Simulation summary

HSE06 predicts that cubic Ca2ScNbO6 in No. 225 has a calculated smallest direct gap of 4.335 eV.